Calculated properties

## alpha-gallium mononitride, Cd on the Ga site neighboring Zn on the Ga site, charge 0, spin 1, about C1 symmetry, nucleus: Ga with 4 N at 1.93 to 1.95 Å, 1.93 Å from the atom with the most spin, mean of 2 alike
HSE06 results
atomic spin population (Voronoi partitioning): -0.004 electrons
PAW-sphere s spin population of the atom: -0.005 electrons
p-orbital spin population in the atom's PAW sphere: -0.009 electrons
atomic d spin population ρd (PAW sphere): 0.009 electrons

## HfSiO4 (space group I41/amd), La on Hf's site next to La on Hf's site, charge -1, spin 1/2, about C2h symmetry, nucleus: Si with 4 O at 1.60 to 1.61 Å, 1.61 Å from the atom with the most spin, mean of 2 alike
HSE06 results
atomic spin population (Voronoi partitioning): -0.009 electrons
PAW-sphere s spin population of the atom: -0.002 electrons
p-orbital spin population in the atom's PAW sphere: -0.005 electrons
atomic d spin population ρd (PAW sphere): -0.002 electrons

## HfO2 (space group Pca21), N on O's site next to Sr on Hf's site, charge 0, spin 1/2, on the O site with 3 Hf at a mean 2.10 Å, about C1 symmetry, nucleus: Hf with 6 O at 1.99 to 2.25 Å and 1 N at 2.16 Å, 2.16 Å from the atom with the most spin
PBEsol on HSE06 geometries results
remark: the electron may be partly the host's own
atomic spin population (Voronoi partitioning): -0.007 electrons

## zinc blende Si0.5Ge0.5, Mn on the Si site, an ordered alloy, charge 0, spin 3/2, about C3v symmetry, nucleus: Si with 4 Ge at 2.37 to 2.40 Å, 4.01 Å from the atom with the most spin, mean of 3 alike
PBEsol on HSE06 geometries results
remark: may be spin-contaminated; sensitive to the k-mesh
atomic spin population (Voronoi partitioning): 0.013 electrons

## 4H-carborundum (space group P6_3mc), Pt on the Si site, 4H polytype, charge -2, spin 1, on the hexagonal site of Si, about C3v symmetry, nucleus: Si with 4 C at 1.80 to 1.90 Å, 3.1 Å from the atom with the most spin, mean of 3 alike
HSE06 results
remark: the ground state is unsure
atomic spin population (Voronoi partitioning): 0.013 electrons
PAW-sphere s spin population of the atom: 0.003 electrons
p-orbital spin population in the atom's PAW sphere: 0.004 electrons
atomic d spin population ρd (PAW sphere): 0.002 electrons

## diamond cubic Si (space group Fd-3m), interstitial Co, charge 0, spin 1/2, about D3d symmetry, nucleus: Si with 4 Si at 2.36 Å, 5.88 Å from the atom with the most spin, mean of 2 alike
PBEsol on HSE06 geometries results
remark: not HSE06's ground state; another electronic state than HSE06's; not a gapped ground state in this method
atomic spin population (Voronoi partitioning): -0.001 electrons

## carbon (C) (space group Fd-3m), Ru at a substitutional site, charge -1, spin 1/2, about C3v symmetry, nucleus: C with 4 C at 1.52 to 1.55 Å, 3.8 Å from the atom with the most spin, mean of 3 alike
r2SCAN on HSE06 geometries results
atomic spin population (Voronoi partitioning): 0.025 electrons

## m-zirconium(IV) oxide, N on the O site neighboring Nb on the Zr site, charge -1, spin 1/2, on the O site with 4 Zr at a mean 2.21 Å, about C1 symmetry, nucleus: Zr with 6 O at 2.07 to 2.31 Å and 1 N at 2.19 Å, 3.34 Å from the atom with the most spin
DD-PBE0 on HSE06 geometries results
atomic spin population (Voronoi partitioning): 0.015 electrons

## 3C-gallium monophosphide, P on the Ga site, charge -1, spin 1/2, about C3v symmetry, nucleus: Ga with 4 P at 2.35 to 2.37 Å, 3.99 Å from the atom with the most spin, mean of 6 alike
PBEsol on HSE06 geometries results
atomic spin population (Voronoi partitioning): 0.008 electrons

## germanium-I, Sb–vacancy pair, at the measured lattice, charge 0, spin 1/2, about Cs symmetry, nucleus: Ge with 4 Ge at 2.45 to 2.47 Å, 2.47 Å from the atom with the most spin
r2SCAN on HSE06 geometries results
atomic spin population (Voronoi partitioning): 0.042 electrons

## ordered Hf0.5Zr0.5O2 (space group Pc), Mg on the Hf site neighboring an O monovacancy, polar orthorhombic phase, Hf and Zr in alternate (001) planes, charge -1, spin 1/2, on the O site with 2 Hf and 1 Zr at a mean 2.11 Å, about C1 symmetry, nucleus: Hf with 6 O at 2.01 to 2.23 Å, 3.58 Å from the atom with the most spin
r2SCAN on HSE06 geometries results
atomic spin population (Voronoi partitioning): 0.181 electrons

## rutile tin(IV) oxide (space group P4_2/mnm), Ni on the Sn site, charge +1, spin 1/2, about C2v symmetry, nucleus: Ni with 6 O at 1.85 to 1.93 Å, part of the defect, 1.93 Å from the atom with the most spin
r2SCAN on HSE06 geometries results
atomic spin population (Voronoi partitioning): -0.012 electrons